Simulation summary

MnCrPGe (Cm) by DFT-LDA (remark: doubtful) -> net magnetic moment 0.00 μB/atom
copper scandium oxide (P63/mmc), on the lattice of CuGaO2 by DFT (PBEsol) (remark: without LO-TO splitting) -> highest zone-center phonon frequency 831 cm-1
4H-carborundum (P63mc), started as P63mc by DFT (PBE) -> computed smallest direct gap 3.340 eV; vs expt.: SiC (3C, F-43m): smallest direct gap = 6.0 eV (298 K)
Mn3Cr3Ge2 (P-6m2) by MACE-MPA-0 (machine-learned potential) -> lowest optical phonon at the zone centre (negative if imaginary) -40.71 cm⁻¹
GeSiO4 (P21/c), -0.75% uniaxial strain along [001] by rigid-ion Morse (force field) -> volume 8.8 Å³/atom
NbSiC2 (P63mc) by PET-MAD-S 1.6 (machine-learned potential) -> bulk modulus 196 GPa
WGeSi (Pm), +2% biaxial strain in the (001) plane, other dimensions held by DFT (PBE) -> density of states within about 0.4 eV of the Fermi level 0.232 states/eV per atom, energy relative to the unstrained cell 16.94 meV/atom, mean in-plane stress, positive in tension 8.991 GPa
Mo4SeTe7 (P3m1) by DFT (PBEsol) (remark: doubtful: it includes the strain energy of another functional's geometry) -> formation energy -0.29 eV/atom
Al2LaYO6 (R3) by MACE-MPA-0 (machine-learned potential) -> shear modulus (Hill average) 65.50 GPa, Young's modulus (Hill average) 171.9 GPa, elastic constant C11 284.0 GPa, elastic constant C12 104.6 GPa, elastic constant C13 83.05 GPa, elastic constant C33 266.5 GPa
AlGaInP3 (Imm2), on the lattice of InGaAlAs3 by DFT (PBEsol) -> mean electron effective mass 0.07 m_e
ordered In0.6Ga0.2Al0.2Sb (Cm) by PET-MAD-S 1.6+D3(BJ) (machine-learned potential) (remark: without LO-TO splitting) -> highest zone-center phonon frequency 314 cm-1
ordered Sn0.625Ge0.375O (Cm), at 1.5 GPa by rev-vdW-DF2 -> volume 16.0 Å³/atom
W2TeMoO12 (Pmmm), at 1.5 GPa by DFT (PBEsol) -> volume 13.6 Å³/atom
ordered LiBr0.75Cl0.25 (Pm-3m), +3.38% shear strain between [001] and [110] by r2SCAN meta-GGA -> hole mass (harmonic mean over directions) 0.961 m_e, energy relative to the unstrained cell 1.589 meV/atom, shear stress 0.741 GPa
Cu3Cd3P4 (P-42m), at 2 GPa by DFT (PBE) -> volume 19.3 Å³/atom
NiPtCo2Fe2 (Amm2), +2% biaxial strain in the (001) plane by DFT (PBE) -> volume 12.3 Å³/atom